When a Ga atom (bonded to 5 O; 2.46 Å from the defect) at interstitial H (charge -1; as a hydroxyl; nearest metals Ga at 2.4 Å, Ga at 2.5 Å, Zn at 2.8 Å, Ga at 2.9 Å and Ga at 3.1 Å) in am-InGaZnO4 is calculated with LAK on r2SCAN geometries (remark: such values missed their lab check; a learned potential made the glass; metals trap two of the electrons, and in HSE06 such forms are almost never as stable as charge +1), the quadrupole coupling C_Q of ⁷¹Ga is -18.3 MHz. When the reaction RuH2(PF3)4* → RuH2(PF3)3* + PF3* on Ru/Si-terminated CsCl-type RuSi(110) is calculated with rev-vdW-DF2 (remark: this method missed its lab check), the activation barrier from the adsorbed reactant is 0.16 eV and the energy of the transition state relative to the gas-phase reactant is -0.68 eV. We ran ωB97M-V/SMD//B3LYP-D4 on Ge-H oxidation of GeF3-H by H2O2(aq) (3 extra explicit H2O, [etchant] = 1 M, multistep oxidation pathway) (remark: this method missed its lab check; probably too high, as this functional overestimates saddles with a long O-O bond; ωB97M-V's barriers for Ge and SiGe are far above those from measured etch rates) and found that its gas-phase electronic part of the Gibbs energy barrier at 25 °C is 51.5 kJ/mol, its continuum solvation part of the Gibbs energy barrier at 25 °C is -2.3 kJ/mol, its zero-point part of the Gibbs energy barrier at 25 °C is 5.0 kJ/mol, its thermal enthalpy part of the Gibbs energy barrier at 25 °C is -2.8 kJ/mol and its entropic (-TΔS) part of the Gibbs energy barrier at 25 °C is 58.3 kJ/mol. When the gas-phase reaction B(NH2)(NMe2)2 → B(NMe2)2 + NH2 is calculated with r2SCAN-D4//PBE0-D3(BJ) (remark: not checked against measurements), the bond dissociation enthalpy at 298 K is 482.7 kJ/mol. When one F atom on free-standing monolayer h-BN with a divacancy is calculated with rev-vdW-DF2 on r2SCAN+rVV10 geometries (remark: barely checked against measurements), the binding energy (at its deepest site, against the free atom, positive if bound) is 6.38 eV, the energy relative to ½ F2 (at its deepest site) is -5.21 eV and the energy relative to an adatom on the pristine sheet (at its deepest site) is -4.30 eV. When the reaction Ti(NH2)I3* → TiI3* + NH2* on N/Ti-terminated TiN(100) is calculated with rev-vdW-DF2 (remark: this method missed its lab check), the activation barrier from the adsorbed reactant is 1.67 eV. We ran r2SCAN+rVV10 + spin-orbit coupling on Al_W in free-standing monolayer 2H-WSe2 (remark: such values missed their lab check) and found that its transition level above valence band (-1/-2) is 1.56 eV, its transition level below conduction band (-1/-2) is -0.15 eV and its transition level relative to the vacuum level (-1/-2) is -3.53 eV. When gaseous SiH2(NH2) (name: amidodihydridosilicon) is calculated with binary-encounter-Bethe (BEB) theory on Hartree-Fock orbitals with an ωB97M-V threshold (remark: not checked against measurements), the total electron-impact ionization cross section at 50 eV is 6.65 Å², the total electron-impact ionization cross section at 70 eV is 6.81 Å², the total electron-impact ionization cross section at 100 eV is 6.44 Å², the total electron-impact ionization cross section at 200 eV is 4.91 Å², the total electron-impact ionization cross section at 500 eV is 2.80 Å² and the total electron-impact ionization cross section at 1000 eV is 1.67 Å². When a freestanding 1.19 nm thick membrane with (101) surface orientation, made of tetragonal WSi2 (space group I4/mmm) (12 atomic layers thick, Si surface and W subsurface layers on each side, 0.99 Å apart before relaxation) is calculated with r²SCAN, the relaxed interlayer spacing (layers 1 and 2 from the top) is 0.961 Å, the relaxed interlayer spacing (layers 2 and 3 from the top) is 0.870 Å and the relaxed interlayer spacing (layers 3 and 4 from the top) is 1.014 Å. When solid Cu(C7H11N2)(C6H12) (C7H11N2 has SMILES CC([NH-])=CC1=NCCC1, C6H12 has SMILES C=CC(C)(C)C) (crystallizing as discrete molecules in P212121, with Z = 4 for the primitive cell) is calculated with rev-vdW-DF2, the density is 1.353 g/cm³, the shortest lattice constant is 5.513 Å, the middle lattice constant is 12.524 Å and the longest lattice constant is 19.257 Å. We ran r2SCAN+rVV10 on pyrrole adsorbed on dried amorphous SiO2, with strained, exposed Si and 1.4 free OH per nm² (coverage 0.69 per nm², intact) (remark: one small patch, and a learned potential made the glass; the surface is metastable, as it has a lower form) and found that its shortest bond from adsorbate C to surface Si is 2.05 Å, its largest change in C-C bond length on adsorption is 0.063 Å, its largest change in C-N bond length on adsorption is 0.058 Å and its largest change in C-H bond length on adsorption is 0.013 Å. When Al/F co-substituted polar orthorhombic Hf0.5Zr0.5O2, Al at 3.12% of the cation sublattice and F at 1.56% of the anion sublattice (zero stress, single Zr16Hf15AlO63F SQS, single domain, axis 1 ∥ long axis, axis 3 ∥ P (fluorite reference)) is calculated with LDA (remark: not checked against measurements), the elastic constant C11 is 395 GPa, the elastic constant C22 is 398 GPa, the elastic constant C33 is 387 GPa, the elastic constant C23 is 136 GPa, the elastic constant C13 is 124 GPa and the elastic constant C12 is 158 GPa. We ran collision theory for hard spheres 5 Å across on the insertion channel of the gas-phase SiH2 + TaBr5 reaction leading to Ta(SiH2Br)Br4 (remark: not checked against measurements; no saddle was found, and the real rate may be far lower; may be far slower at low pressure) and found that its log10 of an upper bound on the rate constant in cm³ molecule⁻¹ s⁻¹ (100 °C, high-pressure limit) is -9.4, its log10 of an upper bound on the rate constant in cm³ molecule⁻¹ s⁻¹ (200 °C, high-pressure limit) is -9.3, its log10 of an upper bound on the rate constant in cm³ molecule⁻¹ s⁻¹ (300 °C, high-pressure limit) is -9.3 and its log10 of an upper bound on the rate constant in cm³ molecule⁻¹ s⁻¹ (400 °C, high-pressure limit) is -9.3. When atomic O adsorbed on amorphous HfO2 with 6.7 OH per nm² (coverage 0.84 per nm²) is calculated with r2SCAN+rVV10 (remark: one small patch, and a learned potential made the glass; a bond of the surface opens), the shortest bond from adsorbate O to surface Hf is 2.15 Å and the shortest bond from adsorbate O to surface O is 1.47 Å. We ran DD-PBE0 on HSE06 geometries on an oxygen–germanium divacancy in argutite (GeO2) (charge -1, spin 1/2, about Cs symmetry, nucleus: Ge with 6 O at 1.74 to 1.96 Å, 1.91 Å from the atom with the most spin) (remark: the isotropic part lacks core polarization) and found that its isotropic ⁷³Ge hyperfine coupling a is 10.2 MHz and its axial ⁷³Ge hyperfine coupling b (A∥ = a + 2b) is 0.34 MHz. We ran RPBE//r2SCAN+rVV10 on the reaction N-H* + SiHCl3 → N-SiCl3* + H2 (first ligand exchange) on β-Si3N4(0001) (NH2: 6.0/nm², NH: 6.0/nm²) (lateral cell size 1.50 nm²) (remark: not checked against measurements) and found that its adsorption energy before reaction (negative if bound) is 0.42 eV, its reaction energy (from the separated reactants to the separated products) is -0.28 eV, its reaction energy (from the separated reactants to the adsorbed products, before desorption) is -0.27 eV and its desorption energy of the gaseous product is -0.02 eV. We ran r2SCAN-D4/SMD//B3LYP-D4 with no outer waters on the substitution of H2O in [Zn(H2O)6]²⁺ by I⁻ to give [ZnI(H2O)5]⁺ in water (remark: the same calculation in ωB97M-V/SMD missed its lab check; the method's mean absolute error on like measurements is 8.8 log units) and found that its log10 of the binding constant at 25 °C is 3.3. We ran rev-vdW-DF2 on lone manganese atom on a free-standing one-layer 1H-TaS2 membrane with one vacant S column (two S atoms missing) (saddle-point geometry for through-sheet diffusion) and found that its deformation energy of the sheet is 1.95 eV. When the metal atom (of those within 4 Å) whose 1s level changes most at interstitial H (charge +1) in amorphous In-Ga mixed oxide with a molar In-to-Ga ratio of 1:1 is calculated with r²SCAN (remark: such values missed their lab check; a learned potential made the glass; some sites include a lasting rearrangement of the glass), the size of the quadrupole coupling C_Q of ⁷¹Ga (mean over 6 sites where that is Ga) is 16.8 MHz, the size of the quadrupole coupling C_Q of ⁷¹Ga (lowest of 6 sites where that is Ga) is 7.1 MHz, the size of the quadrupole coupling C_Q of ⁷¹Ga (highest of 6 sites where that is Ga) is 29.8 MHz and the scatter (1σ) of the size of the quadrupole coupling C_Q of ⁷¹Ga (over 6 sites where that is Ga) is 8.8 MHz. When the gas-phase reaction TaF4(NiPr2) → TaF4(NHiPr) + propene is calculated with transition-state theory on CCSD(T)//PBE0-D3(BJ) (remark: not checked against measurements), the log10 of the high-pressure rate constant in s⁻¹ (200 °C) is -13.9, the log10 of the high-pressure rate constant in s⁻¹ (300 °C) is -9.0 and the log10 of the high-pressure rate constant in s⁻¹ (400 °C) is -5.6. We ran r2SCAN on r2SCAN+rVV10 geometries on a Cl atom (bonded to 3 Mo of the surface) of reacted ClF3 (split into Cl (on Mo) and 3 × F (on Mo)) on bare Mo(110) (coverage 0.89 per nm²) (remark: other products may be lower) and found that its Bader charge of Cl (ground state) is -0.64 e, its Bader charge of Cl (with the core hole, counting its charge) is -0.12 e and its adsorbate's gain of Bader electrons with the core hole (which overstates the charge transfer) is 0.49. When an O atom (bonded to 2 In and 1 Ga; 2.63 Å from the defect) at an O vacancy holding one H (charge -1; as H on metal; the missing O was bonded to 2 In, 1 Ga and 1 Zn; nearest metals In at 1.5 Å, In at 1.8 Å, In at 2.6 Å, In at 2.8 Å and Ga at 3.4 Å) in amorphous mixed oxide of indium, gallium and zinc in the atomic proportions 2:3:1 is calculated with LAK on r2SCAN geometries (remark: such values missed their lab check; a learned potential made the glass; metals trap two of the electrons, and in HSE06 such forms are almost never as stable as charge +1), the quadrupole coupling C_Q of ¹⁷O is 3.87 MHz. When the NH adlayer on the Si-terminated TaSi2(10-12) surface (lateral cell area: 1.53 nm²) is calculated with r2SCAN+rVV10//rev-vdW-DF2 (remark: not checked against measurements; the surface itself rearranges; lies above a mixture of thinner and denser layers in rev-vdW-DF2), the mean formation energy per adsorbate (7.9 per nm², against NH3(g) and H2(g)) is -0.70 eV. We ran HSE06 on a carbon-for-oxygen substitution neighboring a carbon-for-oxygen substitution in beta-Ga2O3 (space group C2/m) (energetically preferred configuration in each charge state) (remark: the supercell may bias an open shell's anisotropy; a charge isn't stable at this strain; not checked against measurements) and found that its transition level above the valence band top at +2% biaxial strain in the (001) plane (+2/+1) is 2.759 eV. When the reaction of the SiGe model cluster Ge(SiH3)(OH)2-SiH3 with two molecules of HF in water that breaks the Ge–Si bond (adduct-free direct pathway, 1 M etchant as a preformed complex, 3 added explicit waters) is calculated with r2SCAN-D4/SMD//B3LYP-D4 (remark: this method missed its lab check; ωB97M-V's barriers for Ge and SiGe are far above those from measured etch rates), the Gibbs energy barrier at 25 °C (largest rise from the reactants or any minimum reached first) is 142.7 kJ/mol and the log10 of the Eyring rate per bond in s⁻¹ (25 °C, 1 mol/L of preassociated etchant) is -12.2. When φ-AgIn2 (space group I4/mcm) is calculated with GGA-PBEsol (remark: not checked against measurements), the Fermi surface area summed over both spins is 32.7 Å⁻², the mean Fermi velocity is 12.7 ×10⁵ m/s and the density of states at the Fermi level is 0.376 states/(eV atom). When the reaction SnCl4(g) → SnCl3* + Cl* (dissociative adsorption) at the two atoms of one dimer (bare Ge and bare Ge) on otherwise H-covered Si(001) with a (2×1) reconstruction (lateral cell area of 2.36 nm²) is calculated with HSE06-D3(BJ)//r2SCAN+rVV10 (remark: not checked against measurements), the reaction energy (from the separated reactants to the product) is -2.94 eV. We ran B2GP-PLYP-D3(BJ)//ωB97X-D3(BJ) on gaseous InH3(C2H4) (name: (ethylene)trihydridoindium) (remark: not checked against measurements) and found that its vertical ionization energy is 9.92 eV, its adiabatic ionization energy (the cation is rearranged) is 7.45 eV, its adiabatic electron affinity is 0.43 eV and its anion vertical detachment energy is 1.67 eV. We ran GGA-PBEsol on orthorhombic CaPtGe2 (space group Immm) (structure optimized with r2SCAN, axes chosen so that c > b > a) and found that its ballistic conductance per area (across the (001) plane) is 0.279 ×10¹⁵ S/m², its ballistic conductance per area (across the (100) plane) is 0.438 ×10¹⁵ S/m², its ballistic conductance per area (across the (010) plane) is 0.235 ×10¹⁵ S/m², its ballistic conductance per area (across the (110) plane) is 0.402 ×10¹⁵ S/m², its ballistic conductance per area (across the (101) plane) is 0.432 ×10¹⁵ S/m² and its ballistic conductance per area (across the (011) plane) is 0.254 ×10¹⁵ S/m². When an N dangling bond (backed by two Si) near the interface of SiO2 on Si3N4 (model 2) (1.2 Å into the amorphous Si3N4 from interface 2, Fermi level at the VBM of amorphous Si3N4, against H2 molecules) is calculated with HSE06 (remark: one site in one model; not checked against measurements), the formation energy from the H-passivated site (charge +1) is 2.67 eV, the formation energy from the H-passivated site (charge 0) is 2.78 eV and the formation energy from the H-passivated site (charge -1) is 4.33 eV. When a free-standing (110) film of 16 cation layers cut from rock salt (Fm-3m) AlN (bare) is calculated with r2SCAN+rVV10 (remark: this method missed its lab check), the change from the bulk in the spacing between cation layers 7 and 8 (counted from the surface, mean of both faces) is -0.1 % and the change from the bulk in the spacing between cation layers 8 and 9 (counted from the surface, mean of both faces) is 0.2 %. We ran B2GP-PLYP-D3(BJ)//ωB97X-D3(BJ) on the gas-phase electron-impact dissociative ionization e + OF2 → OF⁺ + F + 2e (remark: not checked against measurements) and found that its thermochemical threshold energy at 0 K is 14.16 eV.